DFT results

Task: estimate the r²SCAN+rVV10 result for a rearranged form of bare C54-TiSi2(001), after adsorbing 7.7 O per nm² (lateral cell area of 1.57 nm²) (remark: a rebuilt layer, which a real surface needn't reach).
Answer: work function 4.82 eV and change in work function from the unmodified surface 0.32 eV